Calculated properties

[r2SCAN] tantalum diboride [P6/mmm, no. 191], one added atom of silver, occupying a B site after displacing its B atom: μ(Ag) = 0 Bohr magnetons, relaxation volume ΔV_rel = 26.4 Å³, shortest Ag-B interatomic distance = 2.03 Å, shortest Ag-Ta interatomic distance = 2.61 Å